Relaxed structures from a DFT study of N at the Σ7 (111) twist grain boundary in fcc Cu

They can include metastable forms and reference structures, such as a clean host or a free molecule. Learned potentials proposed many of the starting structures, and made any amorphous part.

A periodic cell (Cu272N), relaxed in r2SCAN with the first 42 atoms held:
273
Lattice="10.0342 5.7932 0 -10.0342 5.7932 0 0.9193 1.8469 27.0566" pbc="T T T"
Cu -2.649 2.04 0.041
Cu -4.966 2.892 0.038
Cu 1.723 2.892 0.038
Cu -0.711 3.716 0.015
Cu 5.978 3.716 0.015
Cu -7.898 6.226 0.034
Cu -1.209 6.226 0.034
Cu 5.481 6.226 0.034
Cu -5.994 7.833 0.041
Cu 0.696 7.833 0.041
Cu -1.621 8.685 0.038
Cu 2.634 9.509 0.015
Cu -0.296 1.278 0.087
Cu -3.052 4.601 0.088
Cu 3.637 4.601 0.088
Cu -5.489 5.315 0.107
Cu 1.201 5.315 0.107
Cu 7.89 5.315 0.107
Cu -3.64 7.071 0.087
Cu 3.049 7.071 0.087
Cu 0.293 10.394 0.088
Cu 1.228 2.668 24.914
Cu -2.705 5.989 24.91
Cu 3.984 5.988 24.91
Cu -4.551 7.746 24.891
Cu 2.138 7.746 24.891
Cu 8.828 7.746 24.891
Cu -2.117 8.461 24.914
Cu 4.572 8.461 24.914
Cu 0.64 11.782 24.91
Cu 3.565 3.552 24.982
Cu -0.69 4.374 24.962
Cu -5.063 5.232 24.956
Cu 1.626 5.232 24.956
Cu -6.964 6.836 24.963
Cu -0.274 6.836 24.963
Cu 6.415 6.836 24.963
Cu 0.22 9.345 24.982
Cu 6.91 9.345 24.982
Cu -4.034 10.167 24.962
Cu 2.655 10.167 24.962
Cu -1.718 11.024 24.956
Cu 2.632 1.764 2.124
Cu 0.251 2.61 2.116
Cu -2.138 3.414 2.11
Cu 4.55 3.413 2.11
Cu -4.523 4.244 2.135
Cu 2.168 4.243 2.136
Cu -6.94 5.076 2.118
Cu -0.249 5.076 2.118
Cu 6.439 5.075 2.115
Cu -9.316 5.921 2.135
Cu -2.626 5.92 2.134
Cu 4.063 5.921 2.132
Cu -5.022 6.728 2.137
Cu 1.668 6.73 2.135
Cu 8.358 6.729 2.135
Cu -0.713 7.559 2.121
Cu 5.978 7.559 2.121
Cu -3.095 8.403 2.116
Cu 3.594 8.404 2.113
Cu 1.206 9.208 2.111
Cu -1.177 10.038 2.135
Cu 1.197 1.473 4.193
Cu -1.188 2.297 4.187
Cu -3.575 3.121 4.185
Cu 3.113 3.119 4.19
Cu -5.97 3.955 4.187
Cu 0.721 3.953 4.19
Cu -1.67 4.775 4.185
Cu 5.016 4.776 4.181
Cu -4.058 5.606 4.196
Cu 2.632 5.607 4.192
Cu 9.32 5.607 4.196
Cu -6.452 6.431 4.193
Cu 0.239 6.434 4.187
Cu 6.928 6.431 4.186
Cu -2.149 7.266 4.189
Cu 4.543 7.267 4.184
Cu -4.536 8.088 4.188
Cu 2.156 8.092 4.184
Cu -0.232 8.915 4.188
Cu -2.626 9.748 4.185
Cu 1.672 10.573 4.187
Cu 3.583 4.479 6.25
Cu -1.194 6.134 6.249
Cu 5.492 6.135 6.245
Cu 3.106 6.966 6.247
Cu 7.407 7.789 6.248
Cu -1.676 8.618 6.25
Cu 5.019 8.62 6.247
Cu -4.064 9.447 6.248
Cu -0.237 1.17 6.261
Cu 1.674 2.823 6.261
Cu -0.712 3.65 6.256
Cu -3.102 4.477 6.251
Cu -5.496 5.309 6.259
Cu 1.195 5.31 6.252
Cu 7.882 5.308 6.253
Cu -7.886 6.137 6.26
Cu -3.586 6.963 6.258
Cu -5.975 7.787 6.261
Cu 0.717 7.793 6.252
Cu 2.627 9.451 6.252
Cu 0.238 10.275 6.256
Cu 0.24 2.521 8.335
Cu -2.147 3.346 8.317
Cu 4.53 3.354 8.317
Cu -4.537 4.178 8.31
Cu 2.147 4.181 8.315
Cu -6.932 5.016 8.327
Cu -0.236 5.006 8.318
Cu 6.445 5.012 8.311
Cu -2.629 5.835 8.311
Cu 4.056 5.838 8.306
Cu -5.024 6.664 8.334
Cu 1.672 6.668 8.313
Cu 8.359 6.665 8.317
Cu -7.412 7.486 8.34
Cu -0.723 7.489 8.311
Cu 5.969 7.492 8.309
Cu -3.12 8.323 8.318
Cu 3.578 8.325 8.305
Cu 1.188 9.152 8.319
Cu -1.203 9.972 8.311
Cu 0.715 11.63 8.329
Cu 1.2 1.375 10.426
Cu -1.185 2.223 10.405
Cu -3.585 3.044 10.379
Cu 3.087 3.047 10.388
Cu 0.724 3.878 10.393
Cu -1.666 4.705 10.366
Cu 5.013 4.713 10.363
Cu -4.057 5.53 10.371
Cu 2.629 5.53 10.37
Cu -6.47 6.363 10.43
Cu 0.249 6.368 10.377
Cu 6.937 6.375 10.373
Cu -2.174 7.205 10.368
Cu 4.522 7.208 10.359
Cu -4.564 8.026 10.403
Cu 2.139 8.026 10.374
Cu -0.257 8.835 10.372
Cu -2.639 9.687 10.377
Cu 4.067 9.688 10.362
Cu 1.678 10.518 10.397
Cu -0.72 11.319 10.368
Cu -3.056 4.379 12.427
Cu 3.619 4.365 12.426
Cu -5.485 5.269 12.433
Cu -1.204 6.119 12.371
Cu 5.488 6.127 12.368
Cu 3.065 6.843 12.426
Cu 9.795 6.805 12.441
Cu -3.64 6.856 12.437
Cu -4.037 9.415 12.448
Cu 2.667 9.39 12.382
Cu 0.276 10.158 12.391
Cu 1.611 2.7 12.478
Cu -0.674 3.606 12.459
Cu 1.214 5.243 12.46
Cu 7.898 5.268 12.459
Cu -6.038 7.732 12.477
Cu 0.703 7.754 12.466
Cu 7.406 7.76 12.471
Cu -1.741 8.566 12.456
Cu 4.965 8.575 12.45
Cu -7.924 6.054 13.461
Cu 1.589 9.135 14.528
Cu 4.054 9.932 14.538
Cu 0.265 1.773 14.617
Cu 2.665 2.547 14.618
Cu -1.749 3.346 14.597
Cu 0.696 4.163 14.588
Cu -3.634 5.054 14.62
Cu 3.066 5.071 14.618
Cu 1.202 6.646 14.583
Cu 7.882 6.648 14.595
Cu -5.46 6.676 14.572
Cu -3.057 7.524 14.629
Cu 3.625 7.516 14.623
Cu -0.69 8.282 14.596
Cu 5.994 8.289 14.596
Cu -5.071 9.136 14.597
Cu -2.642 9.937 14.574
Cu -0.3 10.887 14.57
Cu -1.211 5.779 14.69
Cu 5.488 5.777 14.684
N 2.397 10.825 15.125
Cu -6.461 5.557 16.64
Cu -1.2 9.686 16.644
Cu 1.162 10.522 16.647
Cu -0.264 3.071 16.671
Cu 2.136 3.886 16.67
Cu -2.178 4.705 16.698
Cu 4.515 4.708 16.696
Cu 0.239 5.538 16.686
Cu 6.928 5.534 16.683
Cu -4.074 6.384 16.679
Cu 2.616 6.371 16.684
Cu 9.297 6.394 16.671
Cu -8.377 7.225 16.659
Cu -1.681 7.2 16.694
Cu 5.012 7.194 16.69
Cu -5.977 8.032 16.682
Cu 0.706 8.014 16.668
Cu 7.384 8.02 16.679
Cu 3.096 8.819 16.689
Cu -3.596 8.866 16.67
Cu 5.475 9.676 16.659
Cu 1.178 2.768 18.736
Cu -3.129 3.594 18.745
Cu -0.733 4.424 18.747
Cu 5.959 4.422 18.744
Cu 1.66 5.248 18.748
Cu -5.038 5.256 18.721
Cu -2.644 6.08 18.749
Cu -6.942 6.905 18.727
Cu -0.253 6.907 18.747
Cu 6.438 6.901 18.749
Cu -4.552 7.74 18.743
Cu 2.132 7.734 18.744
Cu 8.82 7.739 18.743
Cu -2.165 8.567 18.735
Cu 4.523 8.563 18.741
Cu 0.226 9.394 18.721
Cu 2.612 10.216 18.733
Cu -1.681 11.044 18.738
Cu 0.702 11.872 18.724
Cu 3.566 3.596 18.752
Cu 4.046 6.076 18.754
Cu -1.695 3.302 20.812
Cu 0.702 4.13 20.808
Cu -3.603 4.959 20.807
Cu 3.089 4.958 20.819
Cu -1.212 5.782 20.811
Cu 5.477 5.78 20.812
Cu -5.516 6.615 20.802
Cu 1.173 6.616 20.808
Cu 7.865 6.615 20.808
Cu -3.123 7.442 20.803
Cu 3.564 7.44 20.806
Cu 10.255 7.439 20.797
Cu -7.426 8.267 20.807
Cu -0.736 8.273 20.804
Cu 5.948 8.268 20.811
Cu -5.035 9.093 20.811
Cu 1.653 9.096 20.805
Cu -2.639 9.928 20.806
Cu 4.046 9.928 20.803
Cu -0.251 10.752 20.805
Cu 2.132 11.576 20.801
Cu -0.246 3.017 22.862
Cu 2.138 3.846 22.888
Cu -2.164 4.653 22.883
Cu 4.527 4.65 22.885
Cu 0.219 5.496 22.875
Cu 6.91 5.496 22.876
Cu -4.088 6.326 22.861
Cu 2.599 6.326 22.865
Cu -8.383 7.135 22.863
Cu -1.693 7.135 22.864
Cu 4.995 7.134 22.867
Cu -6.007 7.977 22.879
Cu 0.682 7.979 22.879
Cu 7.371 7.979 22.88
Cu -3.588 8.811 22.862
Cu 3.099 8.811 22.86
Cu -1.206 9.641 22.886
Cu 5.481 9.642 22.886
Cu 1.183 10.445 22.881
Cu 3.564 11.29 22.873
Cu -0.743 12.118 22.861

A slab (Cu273N), relaxed in r2SCAN with the first 42 atoms held:
274
Lattice="10.0342 5.7932 0 -10.0342 5.7932 0 0 0 37.83" pbc="T T F"
Cu -1.196 1.985 16.758
Cu 1.238 2.7 16.771
Cu -3.12 3.577 16.845
Cu 3.57 3.576 16.845
Cu -7.377 4.401 16.824
Cu -0.688 4.401 16.824
Cu 6.002 4.401 16.824
Cu -5.055 5.263 16.818
Cu 1.634 5.263 16.818
Cu 8.324 5.262 16.818
Cu -9.389 6.02 16.764
Cu -2.7 6.02 16.764
Cu 3.989 6.02 16.764
Cu -6.956 6.858 16.823
Cu -0.267 6.858 16.823
Cu 6.422 6.858 16.823
Cu -4.541 7.778 16.758
Cu 2.148 7.778 16.758
Cu -2.107 8.493 16.771
Cu 4.583 8.493 16.771
Cu 0.225 9.37 16.845
Cu -6.488 5.548 18.933
Cu 0.201 5.548 18.933
Cu 6.891 5.547 18.933
Cu -1.233 1.346 19.019
Cu -3.642 2.269 18.954
Cu 3.047 2.269 18.954
Cu 0.613 3.101 19.006
Cu -1.733 3.868 18.957
Cu 4.956 3.868 18.957
Cu -4.057 4.72 18.957
Cu 2.633 4.72 18.957
Cu -8.827 6.426 19.011
Cu -2.138 6.426 19.011
Cu 4.552 6.426 19.011
Cu -4.577 7.139 19.019
Cu 2.112 7.139 19.019
Cu -0.297 8.062 18.954
Cu -2.732 8.894 19.006
Cu 3.957 8.894 19.006
Cu 1.612 9.661 18.957
Cu -0.712 10.513 18.957
Cu 0.217 1.639 6.51
Cu -4.084 2.466 6.511
Cu 2.606 2.466 6.511
Cu -1.695 3.294 6.512
Cu 4.995 3.294 6.51
Cu -5.995 4.122 6.511
Cu 0.695 4.122 6.512
Cu -3.606 4.949 6.511
Cu 3.084 4.949 6.511
Cu -7.906 5.776 6.511
Cu -1.216 5.777 6.512
Cu 5.473 5.777 6.511
Cu -5.517 6.604 6.511
Cu 1.172 6.604 6.511
Cu 7.861 6.604 6.511
Cu -3.128 7.432 6.51
Cu 3.562 7.432 6.509
Cu -0.739 8.26 6.511
Cu 1.65 9.087 6.511
Cu -2.65 9.915 6.511
Cu -0.261 10.742 6.511
Cu -0.739 0.533 8.553
Cu 1.65 1.361 8.553
Cu -2.651 2.188 8.554
Cu -0.262 3.016 8.553
Cu -4.561 3.844 8.554
Cu 2.128 3.844 8.554
Cu -2.173 4.671 8.554
Cu 4.517 4.671 8.554
Cu -6.473 5.499 8.554
Cu 0.216 5.499 8.555
Cu 6.906 5.499 8.554
Cu -4.084 6.327 8.552
Cu 2.606 6.327 8.552
Cu -1.695 7.154 8.553
Cu 4.994 7.154 8.553
Cu -5.996 7.982 8.554
Cu 0.694 7.982 8.554
Cu -3.606 8.809 8.552
Cu 3.083 8.809 8.552
Cu -1.217 9.637 8.554
Cu 1.172 10.464 8.554
Cu -1.216 1.911 10.609
Cu 1.174 2.739 10.609
Cu -3.126 3.566 10.612
Cu 3.563 3.566 10.613
Cu -7.426 4.393 10.61
Cu -0.737 4.393 10.611
Cu 5.953 4.392 10.61
Cu -5.036 5.223 10.61
Cu 1.653 5.223 10.611
Cu 8.342 5.223 10.61
Cu -9.338 6.048 10.609
Cu -2.648 6.048 10.609
Cu 4.041 6.048 10.608
Cu -6.95 6.877 10.611
Cu -0.261 6.877 10.611
Cu 6.428 6.877 10.611
Cu -4.56 7.704 10.608
Cu 2.129 7.704 10.608
Cu -2.17 8.533 10.608
Cu 4.519 8.533 10.609
Cu 0.218 9.359 10.612
Cu 0.221 1.64 12.667
Cu -4.081 2.47 12.677
Cu 2.608 2.47 12.677
Cu -1.691 3.293 12.676
Cu 4.999 3.292 12.676
Cu -5.986 4.126 12.672
Cu 0.704 4.126 12.673
Cu -3.599 4.951 12.676
Cu 3.091 4.951 12.677
Cu -7.902 5.774 12.673
Cu -1.212 5.774 12.673
Cu 5.477 5.773 12.673
Cu -5.517 6.608 12.672
Cu 1.173 6.609 12.673
Cu 7.862 6.609 12.673
Cu -3.123 7.434 12.666
Cu 3.566 7.434 12.666
Cu -0.737 8.263 12.676
Cu 1.654 9.086 12.676
Cu -2.641 9.92 12.672
Cu -0.254 10.744 12.676
Cu -0.742 0.544 14.724
Cu 1.656 1.351 14.726
Cu -2.657 2.194 14.746
Cu -0.24 3.026 14.724
Cu -4.546 3.859 14.748
Cu 2.143 3.859 14.749
Cu -2.158 4.66 14.746
Cu 4.531 4.66 14.746
Cu -6.466 5.504 14.738
Cu 0.223 5.504 14.738
Cu 6.912 5.504 14.738
Cu -4.086 6.337 14.723
Cu 2.603 6.337 14.724
Cu -1.689 7.145 14.727
Cu 5.001 7.144 14.726
Cu -6.002 7.987 14.746
Cu 0.687 7.987 14.746
Cu -3.584 8.82 14.724
Cu 3.105 8.82 14.725
Cu -1.201 9.652 14.748
Cu 1.187 10.453 14.746
Cu -3.147 3.611 21.041
Cu 3.542 3.612 21.039
Cu -5.53 4.454 21.032
Cu 1.159 4.453 21.032
Cu -7.916 5.257 21.029
Cu -1.229 5.257 21.03
Cu 5.462 5.258 21.031
Cu -6.03 6.922 21.035
Cu 0.66 6.921 21.034
Cu 7.35 6.921 21.035
Cu 0.199 9.404 21.04
Cu -2.185 10.248 21.03
Cu -0.267 0.295 21.055
Cu 1.629 1.972 21.055
Cu -0.768 2.778 21.051
Cu -3.613 6.089 21.053
Cu 3.076 6.089 21.056
Cu -1.716 7.766 21.052
Cu 4.974 7.766 21.052
Cu -4.113 8.572 21.052
Cu 2.577 8.571 21.054
Cu 0.193 1.676 23.114
Cu -2.199 2.502 23.108
Cu -4.584 3.336 23.108
Cu 2.107 3.338 23.109
Cu -6.969 4.158 23.104
Cu -0.284 4.158 23.102
Cu 6.41 4.16 23.105
Cu -2.669 4.984 23.108
Cu 4.023 4.984 23.108
Cu -5.061 5.817 23.105
Cu 1.627 5.817 23.106
Cu 8.317 5.817 23.106
Cu -7.452 6.64 23.105
Cu -0.764 6.641 23.102
Cu 5.926 6.641 23.105
Cu -3.15 7.47 23.111
Cu 3.54 7.469 23.115
Cu -5.542 8.298 23.107
Cu 1.147 8.293 23.109
Cu -1.239 9.13 23.105
Cu 0.68 10.775 23.107
Cu -1.247 1.397 25.175
Cu -3.633 2.225 25.176
Cu 3.06 2.225 25.168
Cu 0.668 3.055 25.17
Cu -1.723 3.878 25.175
Cu 4.973 3.883 25.176
Cu -4.109 4.707 25.176
Cu 2.584 4.713 25.174
Cu -6.496 5.53 25.172
Cu 0.189 5.534 25.167
Cu 6.881 5.537 25.174
Cu -8.887 6.359 25.17
Cu -2.198 6.363 25.172
Cu 4.494 6.363 25.178
Cu -4.587 7.192 25.172
Cu 2.105 7.189 25.178
Cu -0.288 8.016 25.169
Cu -2.673 8.846 25.171
Cu 4.015 8.843 25.178
Cu 1.629 9.667 25.175
Cu -0.761 10.5 25.169
Cu -0.294 0.291 27.231
Cu 1.621 1.945 27.222
Cu -0.772 2.773 27.237
Cu 3.536 3.603 27.234
Cu -5.546 4.422 27.248
Cu 1.147 4.431 27.231
Cu -7.934 5.251 27.235
Cu -1.248 5.255 27.236
Cu -3.636 6.083 27.235
Cu -6.023 6.907 27.23
Cu 0.666 6.909 27.234
Cu 7.349 6.914 27.249
Cu -1.724 7.738 27.235
Cu 4.966 7.738 27.25
Cu -4.111 8.567 27.237
Cu 0.188 9.39 27.235
Cu -2.201 10.222 27.234
Cu -3.162 3.598 27.25
Cu 5.445 5.259 27.25
Cu 3.061 6.086 27.25
Cu 2.581 8.563 27.252
Cu 0.192 1.666 29.278
Cu -2.205 2.492 29.316
Cu -4.591 3.312 29.325
Cu 2.099 3.314 29.277
Cu -6.978 4.144 29.316
Cu 6.396 4.145 29.297
Cu -0.28 4.151 29.282
Cu -2.675 4.972 29.297
Cu 4.013 4.977 29.315
Cu -5.068 5.796 29.294
Cu 1.627 5.805 29.294
Cu 8.305 5.805 29.293
Cu -7.462 6.631 29.277
Cu -0.766 6.631 29.291
Cu 5.916 6.634 29.325
Cu -3.155 7.454 29.291
Cu 3.54 7.459 29.327
Cu -5.548 8.274 29.281
Cu 1.144 8.288 29.297
Cu -1.248 9.113 29.29
Cu 0.658 10.774 29.281
Cu -1.212 1.384 31.324
Cu 3.051 2.208 31.327
Cu 0.673 3.04 31.327
Cu 4.962 3.83 31.326
Cu -1.688 3.883 31.325
Cu -4.096 4.731 31.334
Cu 2.559 4.668 31.323
Cu 0.189 5.526 31.334
Cu 6.9 5.493 31.333
Cu -6.516 5.554 31.323
Cu -8.892 6.357 31.328
Cu -2.194 6.357 31.335
Cu -4.587 7.178 31.334
Cu 2.062 7.175 31.335
Cu -0.297 8.009 31.335
Cu -2.677 8.827 31.335
Cu 1.592 9.685 31.325
Cu -0.769 10.488 31.333
Cu -3.543 2.232 31.438
Cu 4.458 6.261 31.44
Cu 3.949 8.906 31.439
N 4.966 7.73 32.383

A slab (Cu273N), relaxed in r2SCAN with the first 42 atoms held:
274
Lattice="10.0342 5.7932 0 -10.0342 5.7932 0 0 0 37.83" pbc="T T F"
Cu -1.196 1.985 16.758
Cu 1.238 2.7 16.771
Cu -3.12 3.577 16.845
Cu 3.57 3.576 16.845
Cu -7.377 4.401 16.824
Cu -0.688 4.401 16.824
Cu 6.002 4.401 16.824
Cu -5.055 5.263 16.818
Cu 1.634 5.263 16.818
Cu 8.324 5.262 16.818
Cu -9.389 6.02 16.764
Cu -2.7 6.02 16.764
Cu 3.989 6.02 16.764
Cu -6.956 6.858 16.823
Cu -0.267 6.858 16.823
Cu 6.422 6.858 16.823
Cu -4.541 7.778 16.758
Cu 2.148 7.778 16.758
Cu -2.107 8.493 16.771
Cu 4.583 8.493 16.771
Cu 0.225 9.37 16.845
Cu -6.488 5.548 18.933
Cu 0.201 5.548 18.933
Cu 6.891 5.547 18.933
Cu -1.233 1.346 19.019
Cu -3.642 2.269 18.954
Cu 3.047 2.269 18.954
Cu 0.613 3.101 19.006
Cu -1.733 3.868 18.957
Cu 4.956 3.868 18.957
Cu -4.057 4.72 18.957
Cu 2.633 4.72 18.957
Cu -8.827 6.426 19.011
Cu -2.138 6.426 19.011
Cu 4.552 6.426 19.011
Cu -4.577 7.139 19.019
Cu 2.112 7.139 19.019
Cu -0.297 8.062 18.954
Cu -2.732 8.894 19.006
Cu 3.957 8.894 19.006
Cu 1.612 9.661 18.957
Cu -0.712 10.513 18.957
Cu 0.212 1.637 6.51
Cu -4.088 2.465 6.511
Cu 2.602 2.465 6.511
Cu -1.699 3.293 6.511
Cu 4.99 3.292 6.511
Cu -5.999 4.121 6.512
Cu 0.69 4.12 6.511
Cu -3.61 4.948 6.511
Cu 3.079 4.948 6.511
Cu -7.91 5.775 6.512
Cu -1.221 5.775 6.511
Cu 5.468 5.775 6.512
Cu -5.522 6.603 6.511
Cu 1.168 6.603 6.512
Cu 7.857 6.603 6.511
Cu -3.132 7.431 6.51
Cu 3.557 7.43 6.511
Cu -0.744 8.258 6.511
Cu 1.646 9.086 6.512
Cu -2.654 9.914 6.511
Cu -0.266 10.741 6.511
Cu -0.743 0.532 8.553
Cu 1.646 1.36 8.553
Cu -2.655 2.187 8.554
Cu -0.266 3.015 8.553
Cu -4.565 3.843 8.554
Cu 2.124 3.843 8.554
Cu -2.177 4.669 8.554
Cu 4.513 4.669 8.554
Cu -6.477 5.498 8.555
Cu 0.212 5.498 8.555
Cu 6.902 5.498 8.555
Cu -4.088 6.325 8.553
Cu 2.602 6.325 8.553
Cu -1.699 7.153 8.553
Cu 4.991 7.153 8.553
Cu -6 7.981 8.554
Cu 0.689 7.981 8.554
Cu -3.61 8.808 8.553
Cu 3.079 8.808 8.553
Cu -1.221 9.636 8.554
Cu 1.168 10.463 8.554
Cu -1.219 1.91 10.609
Cu 1.171 2.738 10.609
Cu -3.13 3.565 10.612
Cu 3.56 3.565 10.612
Cu -7.429 4.391 10.611
Cu -0.74 4.391 10.611
Cu 5.95 4.391 10.611
Cu -5.04 5.222 10.611
Cu 1.65 5.222 10.611
Cu 8.339 5.222 10.611
Cu -9.341 6.047 10.609
Cu -2.652 6.047 10.609
Cu 4.038 6.047 10.609
Cu -6.954 6.876 10.611
Cu -0.264 6.876 10.611
Cu 6.425 6.876 10.611
Cu -4.564 7.703 10.608
Cu 2.126 7.703 10.609
Cu -2.174 8.532 10.609
Cu 4.516 8.531 10.609
Cu 0.215 9.358 10.613
Cu 0.219 1.639 12.667
Cu -4.084 2.469 12.677
Cu 2.605 2.469 12.677
Cu -1.693 3.291 12.676
Cu 4.996 3.291 12.676
Cu -5.988 4.125 12.673
Cu 0.701 4.125 12.673
Cu -3.601 4.95 12.676
Cu 3.088 4.95 12.676
Cu -7.904 5.773 12.674
Cu -1.215 5.773 12.673
Cu 5.474 5.773 12.673
Cu -5.519 6.608 12.673
Cu 1.17 6.608 12.673
Cu 7.86 6.608 12.673
Cu -3.126 7.433 12.667
Cu 3.564 7.433 12.667
Cu -0.739 8.263 12.677
Cu 1.652 9.085 12.676
Cu -2.644 9.919 12.673
Cu -0.256 10.743 12.676
Cu -0.743 0.543 14.724
Cu 1.655 1.351 14.726
Cu -2.658 2.194 14.746
Cu -0.241 3.026 14.724
Cu -4.548 3.858 14.748
Cu 2.142 3.858 14.749
Cu -2.159 4.659 14.746
Cu 4.53 4.66 14.746
Cu -6.468 5.504 14.738
Cu 0.222 5.504 14.738
Cu 6.911 5.504 14.738
Cu -4.088 6.336 14.724
Cu 2.602 6.336 14.724
Cu -1.69 7.144 14.726
Cu 5 7.144 14.726
Cu -6.003 7.987 14.746
Cu 0.686 7.987 14.745
Cu -3.586 8.819 14.724
Cu 3.104 8.819 14.724
Cu -1.202 9.652 14.749
Cu 1.185 10.453 14.746
Cu -3.149 3.61 21.04
Cu 3.543 3.609 21.04
Cu -5.531 4.452 21.032
Cu 1.159 4.452 21.032
Cu -7.919 5.255 21.032
Cu -1.229 5.255 21.03
Cu 5.461 5.255 21.03
Cu -6.031 6.919 21.034
Cu 0.658 6.919 21.034
Cu 7.347 6.919 21.035
Cu 0.197 9.401 21.04
Cu -2.185 10.245 21.031
Cu -0.27 0.294 21.054
Cu 1.629 1.97 21.053
Cu -0.769 2.778 21.052
Cu -3.615 6.088 21.056
Cu 3.075 6.087 21.055
Cu -1.717 7.763 21.054
Cu 4.973 7.763 21.054
Cu -4.113 8.57 21.054
Cu 2.576 8.57 21.054
Cu 0.192 1.673 23.111
Cu -2.2 2.5 23.107
Cu -4.585 3.335 23.11
Cu 2.106 3.332 23.107
Cu -6.972 4.156 23.105
Cu -0.282 4.155 23.105
Cu 6.408 4.155 23.105
Cu -2.67 4.982 23.108
Cu 4.021 4.98 23.109
Cu -5.064 5.814 23.107
Cu 1.625 5.814 23.106
Cu 8.314 5.814 23.106
Cu -7.455 6.637 23.106
Cu -0.767 6.636 23.105
Cu 5.924 6.637 23.105
Cu -3.152 7.466 23.118
Cu 3.538 7.466 23.113
Cu -5.544 8.291 23.108
Cu 1.143 8.29 23.109
Cu -1.242 9.126 23.108
Cu 0.672 10.773 23.107
Cu -1.244 1.394 25.172
Cu -3.633 2.221 25.17
Cu 3.058 2.218 25.173
Cu 0.669 3.046 25.172
Cu -1.721 3.877 25.173
Cu 4.971 3.87 25.176
Cu -4.109 4.708 25.176
Cu 2.579 4.701 25.17
Cu -6.5 5.53 25.173
Cu 0.188 5.53 25.172
Cu 6.879 5.529 25.173
Cu -8.891 6.356 25.172
Cu -2.201 6.359 25.181
Cu 4.49 6.357 25.173
Cu -4.588 7.185 25.181
Cu 2.1 7.185 25.173
Cu -0.294 8.012 25.176
Cu -2.678 8.839 25.181
Cu 4.012 8.842 25.173
Cu 1.621 9.667 25.17
Cu -0.768 10.494 25.174
Cu -0.296 0.282 27.236
Cu 1.62 1.936 27.235
Cu -0.771 2.768 27.235
Cu -3.158 3.597 27.238
Cu 3.531 3.59 27.239
Cu -5.548 4.424 27.237
Cu 1.14 4.422 27.234
Cu -7.938 5.248 27.234
Cu 5.442 5.246 27.236
Cu -1.25 5.252 27.241
Cu 3.053 6.074 27.234
Cu -6.024 6.902 27.242
Cu 0.659 6.904 27.236
Cu 7.351 6.904 27.235
Cu 4.964 7.735 27.234
Cu 2.57 8.559 27.234
Cu 0.18 9.387 27.238
Cu -2.208 10.213 27.241
Cu -3.637 6.078 27.258
Cu -1.729 7.732 27.258
Cu -4.115 8.557 27.258
Cu 0.184 1.656 29.296
Cu -2.208 2.476 29.29
Cu -4.592 3.317 29.292
Cu 2.09 3.317 29.291
Cu -6.981 4.134 29.284
Cu -0.295 4.137 29.291
Cu 6.405 4.138 29.313
Cu -2.674 4.969 29.315
Cu 4.011 4.961 29.292
Cu -5.075 5.802 29.313
Cu 1.62 5.798 29.285
Cu 8.309 5.794 29.292
Cu -7.462 6.623 29.292
Cu -0.777 6.615 29.313
Cu 5.912 6.622 29.285
Cu -3.16 7.45 29.332
Cu 3.529 7.449 29.281
Cu -5.551 8.268 29.315
Cu 1.133 8.276 29.293
Cu -1.256 9.111 29.314
Cu 0.67 10.761 29.29
Cu -1.244 1.386 31.34
Cu -3.641 2.21 31.332
Cu 3.014 2.204 31.328
Cu 0.667 3.024 31.34
Cu -1.707 3.828 31.328
Cu 4.944 3.89 31.337
Cu -4.133 4.655 31.335
Cu 2.58 4.687 31.331
Cu -6.547 5.498 31.325
Cu 0.219 5.487 31.325
Cu 6.881 5.559 31.325
Cu -8.904 6.343 31.34
Cu 4.484 6.351 31.328
Cu 2.103 7.167 31.328
Cu -0.259 8 31.337
Cu 4 8.82 31.328
Cu 1.613 9.648 31.331
Cu -0.754 10.513 31.328
Cu -2.131 6.259 31.455
Cu -4.704 7.148 31.456
Cu -2.648 8.931 31.454
N -3.16 7.445 32.364
